Compound & Symmetry & System & Method & Remark & Result \\
\hline
CsHoZnTe3 & #63 & temperature: 300, mass of: Cs, mass: 39.0 & Boltzmann equation in r2SCAN, with Cs's mass set to 39 & - & mean lattice thermal conductivity at 300 K by the Boltzmann equation in r2SCAN, with one element's mass changed 1.24 W/(m K); lattice thermal conductivity in its best direction at 300 K by the Boltzmann equation in r2SCAN, with one element's mass changed 1.97 W/(m K); lattice thermal conductivity in its worst direction at 300 K by the Boltzmann equation in r2SCAN, with one element's mass changed 0.36 W/(m K); ratio of the best direction's lattice thermal conductivity to the worst's at 300 K by the Boltzmann equation in r2SCAN, with one element's mass changed 5.51; mean lattice thermal conductivity with one isotope of each element at 300 K by the Boltzmann equation in r2SCAN, with one element's mass changed 1.25 W/(m K); mean width of the phonons, as a share of their frequency, at 300 K by the Boltzmann equation in r2SCAN, with one element's mass changed 2.39 % \\
Na2ZnSiO4 & #7 & temperature: 300, mass of: Na, mass: 107.9 & Boltzmann equation in r2SCAN, with Na's mass set to 107.9 & - & mean lattice thermal conductivity at 300 K by the Boltzmann equation in r2SCAN, with one element's mass changed 3.52 W/(m K); lattice thermal conductivity in its best direction at 300 K by the Boltzmann equation in r2SCAN, with one element's mass changed 4.48 W/(m K); lattice thermal conductivity in its worst direction at 300 K by the Boltzmann equation in r2SCAN, with one element's mass changed 2.75 W/(m K); ratio of the best direction's lattice thermal conductivity to the worst's at 300 K by the Boltzmann equation in r2SCAN, with one element's mass changed 1.63; mean lattice thermal conductivity with one isotope of each element at 300 K by the Boltzmann equation in r2SCAN, with one element's mass changed 3.53 W/(m K); mean width of the phonons, as a share of their frequency, at 300 K by the Boltzmann equation in r2SCAN, with one element's mass changed 3.23 % \\
LiGe2N3 & Cmc21 & temperature: 300, mass of: Li, mass: 40.0 & Boltzmann equation in r2SCAN, with Li's mass set to 40 & - & mean lattice thermal conductivity at 300 K by the Boltzmann equation in r2SCAN, with one element's mass changed 34.01 W/(m K); lattice thermal conductivity in its best direction at 300 K by the Boltzmann equation in r2SCAN, with one element's mass changed 40.65 W/(m K); lattice thermal conductivity in its worst direction at 300 K by the Boltzmann equation in r2SCAN, with one element's mass changed 27.76 W/(m K); ratio of the best direction's lattice thermal conductivity to the worst's at 300 K by the Boltzmann equation in r2SCAN, with one element's mass changed 1.46; mean lattice thermal conductivity with one isotope of each element at 300 K by the Boltzmann equation in r2SCAN, with one element's mass changed 36.13 W/(m K); mean width of the phonons, as a share of their frequency, at 300 K by the Boltzmann equation in r2SCAN, with one element's mass changed 0.92 % \\
Na3Zn2SbO6 & C2/m & temperature: 300, mass of: Na, mass: 6.9 & Boltzmann equation in r2SCAN, with Na's mass set to 6.9 & - & mean lattice thermal conductivity at 300 K by the Boltzmann equation in r2SCAN, with one element's mass changed 5.53 W/(m K); lattice thermal conductivity in its best direction at 300 K by the Boltzmann equation in r2SCAN, with one element's mass changed 6.23 W/(m K); lattice thermal conductivity in its worst direction at 300 K by the Boltzmann equation in r2SCAN, with one element's mass changed 4.42 W/(m K); ratio of the best direction's lattice thermal conductivity to the worst's at 300 K by the Boltzmann equation in r2SCAN, with one element's mass changed 1.41; mean lattice thermal conductivity with one isotope of each element at 300 K by the Boltzmann equation in r2SCAN, with one element's mass changed 5.58 W/(m K); mean width of the phonons, as a share of their frequency, at 300 K by the Boltzmann equation in r2SCAN, with one element's mass changed 3.17 % \\
GaAl4Sb5 & Imm2 & temperature: 300, mass of: Ga, mass: 27.0 & Boltzmann equation in r2SCAN, with Ga's mass set to 27 & - & mean lattice thermal conductivity at 300 K by the Boltzmann equation in r2SCAN, with one element's mass changed 48.49 W/(m K); lattice thermal conductivity in its best direction at 300 K by the Boltzmann equation in r2SCAN, with one element's mass changed 53.65 W/(m K); lattice thermal conductivity in its worst direction at 300 K by the Boltzmann equation in r2SCAN, with one element's mass changed 41.58 W/(m K); ratio of the best direction's lattice thermal conductivity to the worst's at 300 K by the Boltzmann equation in r2SCAN, with one element's mass changed 1.29; mean lattice thermal conductivity with one isotope of each element at 300 K by the Boltzmann equation in r2SCAN, with one element's mass changed 50.55 W/(m K); mean width of the phonons, as a share of their frequency, at 300 K by the Boltzmann equation in r2SCAN, with one element's mass changed 0.19 % \\
MgGaAlTe4 & #82 & temperature: 300, mass of: Mg, mass: 112.4 & Boltzmann equation in r2SCAN, with Mg's mass set to 112.4 & - & mean lattice thermal conductivity at 300 K by the Boltzmann equation in r2SCAN, with one element's mass changed 3.92 W/(m K); lattice thermal conductivity in its best direction at 300 K by the Boltzmann equation in r2SCAN, with one element's mass changed 4.49 W/(m K); lattice thermal conductivity in its worst direction at 300 K by the Boltzmann equation in r2SCAN, with one element's mass changed 3.64 W/(m K); ratio of the best direction's lattice thermal conductivity to the worst's at 300 K by the Boltzmann equation in r2SCAN, with one element's mass changed 1.23; mean lattice thermal conductivity with one isotope of each element at 300 K by the Boltzmann equation in r2SCAN, with one element's mass changed 4.01 W/(m K); mean width of the phonons, as a share of their frequency, at 300 K by the Boltzmann equation in r2SCAN, with one element's mass changed 0.95 % \\
YMoN2 & Pnma & temperature: 300, mass of: Mo, mass: 183.8 & Boltzmann equation in r2SCAN, with Mo's mass set to 183.8 & without scattering by electrons; metallic, and in good metals electrons carry most of the heat; the lattice part leaves out scattering by electrons, so may be too high & mean lattice thermal conductivity at 300 K by the Boltzmann equation in r2SCAN, with one element's mass changed 19.66 W/(m K); lattice thermal conductivity in its best direction at 300 K by the Boltzmann equation in r2SCAN, with one element's mass changed 29.11 W/(m K); lattice thermal conductivity in its worst direction at 300 K by the Boltzmann equation in r2SCAN, with one element's mass changed 13.87 W/(m K); ratio of the best direction's lattice thermal conductivity to the worst's at 300 K by the Boltzmann equation in r2SCAN, with one element's mass changed 2.10; mean lattice thermal conductivity with one isotope of each element at 300 K by the Boltzmann equation in r2SCAN, with one element's mass changed 22.28 W/(m K); lattice thermal conductivity along a at 300 K by the Boltzmann equation in r2SCAN, with one element's mass changed 15.99 W/(m K) \\
chalcopyrite CuAlS2 & #122 & temperature: 300, mass of: Al, mass: 63.5 & Boltzmann equation in r2SCAN, with Al's mass set to 63.5 & - & mean lattice thermal conductivity at 300 K by the Boltzmann equation in r2SCAN, with one element's mass changed 9.26 W/(m K); lattice thermal conductivity in its best direction at 300 K by the Boltzmann equation in r2SCAN, with one element's mass changed 9.49 W/(m K); lattice thermal conductivity in its worst direction at 300 K by the Boltzmann equation in r2SCAN, with one element's mass changed 9.14 W/(m K); ratio of the best direction's lattice thermal conductivity to the worst's at 300 K by the Boltzmann equation in r2SCAN, with one element's mass changed 1.04; mean lattice thermal conductivity with one isotope of each element at 300 K by the Boltzmann equation in r2SCAN, with one element's mass changed 9.30 W/(m K); mean width of the phonons, as a share of their frequency, at 300 K by the Boltzmann equation in r2SCAN, with one element's mass changed 3.04 % \\
YCrO3 & #62 & temperature: 300, grain: 20, mass of: O, mass: 71.0 & Boltzmann equation in r2SCAN, with O's mass set to 71 & without scattering by spins & mean lattice thermal conductivity at 300 K by the Boltzmann equation in r2SCAN, with one element's mass changed 6.91 W/(m K); lattice thermal conductivity in its best direction at 300 K by the Boltzmann equation in r2SCAN, with one element's mass changed 7.09 W/(m K); lattice thermal conductivity in its worst direction at 300 K by the Boltzmann equation in r2SCAN, with one element's mass changed 6.79 W/(m K); ratio of the best direction's lattice thermal conductivity to the worst's at 300 K by the Boltzmann equation in r2SCAN, with one element's mass changed 1.04; mean lattice thermal conductivity with one isotope of each element at 300 K by the Boltzmann equation in r2SCAN, with one element's mass changed 6.97 W/(m K); lattice thermal conductivity along a at 300 K by the Boltzmann equation in r2SCAN, with one element's mass changed 7.09 W/(m K) \\
MgAl2GeN4 & #31 & temperature: 300, mass of: Ge, mass: 27.0 & Boltzmann equation in r2SCAN, with Ge's mass set to 27 & - & mean lattice thermal conductivity at 300 K by the Boltzmann equation in r2SCAN, with one element's mass changed 118.02 W/(m K); lattice thermal conductivity in its best direction at 300 K by the Boltzmann equation in r2SCAN, with one element's mass changed 124.13 W/(m K); lattice thermal conductivity in its worst direction at 300 K by the Boltzmann equation in r2SCAN, with one element's mass changed 114.92 W/(m K); ratio of the best direction's lattice thermal conductivity to the worst's at 300 K by the Boltzmann equation in r2SCAN, with one element's mass changed 1.08; mean lattice thermal conductivity with one isotope of each element at 300 K by the Boltzmann equation in r2SCAN, with one element's mass changed 125.17 W/(m K); mean width of the phonons, as a share of their frequency, at 300 K by the Boltzmann equation in r2SCAN, with one element's mass changed 0.27 % \\
SrLu2O4 & #63 & temperature: 300, mass of: Sr, mass: 40.1 & Boltzmann equation in r2SCAN, with Sr's mass set to 40.1 & - & mean lattice thermal conductivity at 300 K by the Boltzmann equation in r2SCAN, with one element's mass changed 8.62 W/(m K); lattice thermal conductivity in its best direction at 300 K by the Boltzmann equation in r2SCAN, with one element's mass changed 12.85 W/(m K); lattice thermal conductivity in its worst direction at 300 K by the Boltzmann equation in r2SCAN, with one element's mass changed 6.24 W/(m K); ratio of the best direction's lattice thermal conductivity to the worst's at 300 K by the Boltzmann equation in r2SCAN, with one element's mass changed 2.06; mean lattice thermal conductivity with one isotope of each element at 300 K by the Boltzmann equation in r2SCAN, with one element's mass changed 8.63 W/(m K); mean width of the phonons, as a share of their frequency, at 300 K by the Boltzmann equation in r2SCAN, with one element's mass changed 1.91 % \\
gamma-Ca2GeO4 & - & temperature: 300, mass of: Ca, mass: 130.0 & Boltzmann equation in r2SCAN, with Ca's mass set to 130 & - & mean lattice thermal conductivity at 300 K by the Boltzmann equation in r2SCAN, with one element's mass changed 5.39 W/(m K); lattice thermal conductivity in its best direction at 300 K by the Boltzmann equation in r2SCAN, with one element's mass changed 6.34 W/(m K); lattice thermal conductivity in its worst direction at 300 K by the Boltzmann equation in r2SCAN, with one element's mass changed 3.85 W/(m K); ratio of the best direction's lattice thermal conductivity to the worst's at 300 K by the Boltzmann equation in r2SCAN, with one element's mass changed 1.65; mean lattice thermal conductivity with one isotope of each element at 300 K by the Boltzmann equation in r2SCAN, with one element's mass changed 5.50 W/(m K); mean width of the phonons, as a share of their frequency, at 300 K by the Boltzmann equation in r2SCAN, with one element's mass changed 2.10 % \\